Simulation summary

compound	symmetry	system	method	remark	result
monoclinic HfO2	P21/c	N on O's site next to Sc on Hf's site, charge -1, spin 1/2, on the O site with 4 Hf at a mean 2.20 Å, about C1 symmetry, nucleus: Sc with 6 O at 2.02 to 2.24 Å and 1 N at 2.53 Å, part of the defect, 2.53 Å from the atom with the most spin	PBEsol on HSE06 geometries	not checked against measurements; this charge is never the stable one	quadrupole coupling eQVzz/h of ⁴⁵Sc -11.2 MHz
w-aluminium nitride	-	(Li_Al + Sc_Al) complex, charge -1, spin 1/2, about Cs symmetry, nucleus: Sc with 5 N at 2.03 to 2.78 Å, part of the defect, 2.05 Å from the atom with the most spin	hybrid DFT (HSE06)	not checked against measurements	quadrupole coupling eQVzz/h of ⁴⁵Sc -20.4 MHz; field-gradient asymmetry η 0.27